| crystal | symmetry | theory | heat of formation [eV per atom] | lab value |
|---|---|---|---|---|
| Pt2Si | I4/mmm | DFT (r2SCAN) | -0.77 | formation enthalpy -213 kJ/mol, or -0.737 eV/atom (298 K) |